monoclinic Y2GeBrCl (space group C2/m, No. 12) / HSE06+D3(BJ) / volume per atom 26.6 Å³ per atom
rhombohedral MgLu2HfO6 (space group R-3, No. 148) / HSEsol / volume per atom 12.3 Å³ per atom
cubic Ba4Te3O (space group Pm-3m, No. 221) / rMS-RPBEl / volume per atom 41.0 Å³ per atom
TaAu (space group P4/nmm) / vdW-DF3-opt1 / volume per atom 17.4 Å³ per atom
hexagonal NaBC (space group P-6m2, No. 187) / mBEEF / volume per atom 9.4 Å³ per atom
orthorhombic CaAg3Si2 (space group Cmmm, No. 65) / PET-OMAD-S (machine-learned potential) / volume per atom 18.1 Å³ per atom
Sr2MgTe3 (space group P-3m1) / PBEsol / volume per atom 32.4 Å³ per atom
monoclinic KMgCuSe2 (space group P2/c, No. 13) / MACE-MPA-0 (machine-learned potential) / volume per atom 27.6 Å³ per atom